crystal  space group  system  method  remark  result
Cu (copper)  Fm3̄m  hop of a single Co impurity into an adjacent Cu vacancy, 2.53 Å jump with fractional vector 0, 0.5, 0.5  r²SCAN + a wind-force scattering model  this method missed its lab check; the saddle point is unconfirmed; rough, as its electronic state may switch along the path; the functionals differ widely  K (= Z*w·ρ, j ∥ jump direction, negative along the electron flow) -122 micro-ohm cm
TiN(100) (clean surface)  -  MoOF4 adsorbed on a full inhibitor layer of butanethiol (bound by BuSH → C4H9S* + ½ H2; 5.6 per nm²), less one molecule per cell,, 1.78 nm² cell  r²SCAN+rVV10  it binds more strongly between the inhibitors; the adsorbed precursor is ionized, so this holds only at about one per cell; the reference layer relaxed to a lower form  shortest molybdenum–hydrogen distance, from the molecule to an inhibitor 2.98 Å; height of the precursor Mo atom above the topmost heavy atom of the undisturbed layer 0.7 Å; Bader net charge of the adsorbate -0.56 e
monoclinic HfO2  P21/c  interstitial Fe, charge 0, spin 1, about C1 symmetry, nucleus: O with 3 Hf at 2.06 to 2.11 Å, 2.41 Å from the atom with the most spin  DD-PBE0 on HSE06 geometries  -  Fermi contact hyperfine coupling a_iso of ¹⁷O -11.2 MHz; axial component of the ¹⁷O hyperfine tensor, (A∥ − A_iso)/2 -2.21 MHz; nuclear quadrupole coupling constant of ¹⁷O -1.00 MHz; local spin population from Voronoi analysis 0.013 electrons
Ru₈₀Si₂₀ in the amorphous state  -  melt-quenched  GGA-PBEsol  a learned potential made the glass  typical Si–Si NN distance 3.37 Å; typical interatomic distance from silicon to the closest ruthenium 2.36 Å; typical Ru–Ru NN distance 2.53 Å
wurtzite-structure ZnO with 25% of its cation sites occupied by Ca  -  (0001) film at -3% biaxial strain, one quasi-random Zn36Ca12O48 cell  r²SCAN+rVV10  this method missed its lab check  optical dielectric constant normal to the c-axis 3.91; εzz^∞ (z ∥ c) 4.02
W2C  P-31m  Ti migration by the vacancy mechanism, on W's site, paired with a vacancy of W, rich limits set by the pure elements or spontaneous vacancies, ignoring other compounds  PBEsol on r²SCAN geometries  the same calculation in r2SCAN missed its lab check; diffusion in real samples may be far faster  Q with thermal equilibrium vacancies (W-rich limit) 4.92 eV; Q with thermal equilibrium vacancies (C-rich limit) 4.82 eV
a-Al₂O₃ with an OH site density of 7.2 sites/nm²  -  reaction O-H* + MoCl5 → O-MoCl4* + HCl at a full inhibitor layer of pivalic acid (bound by tBuCOOH + OH* → C5H9O2* + H2O; 3.6 per nm²), less one molecule per cell,, 1.11 nm² cell  HSE06-D3(BJ)//r²SCAN+rVV10  not checked against measurements; one patch of a glass that a learned potential made; the slab has a lower form  energy of the separated products relative to the separated reactants -0.01 eV
cubic diamond (carbon)  -  Pd on a lattice site, charge +2, no free-carrier scattering  PBEsol (partly with r²SCAN force constants) + T-matrix and Boltzmann transport  the same calculation in r2SCAN missed its lab check on dopants that give free carriers; from a small supercell, whose images affect the defect strongly  defect density threshold for 10% suppression of κph at room temperature 1.5e+18 cm⁻³; defect density threshold for 50% suppression of κph at room temperature 2.3e+19 cm⁻³